Within a hydrogen-like model (on r2SCAN's band mass), S vacancy in Cu2CdGe3S8 (space group R-3m) (remark: a hydrogen-like estimate) is found to have a HSE06 energy separation between the deepest anion vacancy level and the nearer band edge of 0.04 eV and a HSE06 donor charge transition level below the conduction band minimum of 0.01 eV.